{"compound": "Hf2Se3Te", "space_group": "Pm", "system": "neutral Te vacancy, 24-atom cell, from the pure elements", "method": "HSE06+D3(BJ)", "remark": "doubtful: it includes the strain energy of another functional's geometry", "E_form [eV]": 3.45}
{"compound": "LaScO₃", "space_group": "No. 187", "system": "neutral missing lanthanum atom (v_La), 45-atom cell, from the pure elements", "method": "DFT-r2SCAN", "E_form [eV]": 9.54}